Crystal	Symmetry	Functional	Result
Hg2Zn3S2Se3	R3m	HSEsol	calculated smallest direct gap 0.688 eV
VNaKF6	F-43m	PBEsol	density of states within about 0.2 eV of the Fermi level 0.818 states/eV per atom; spin polarisation near the Fermi level 100 %; largest spin moment on one atom 0.945 μB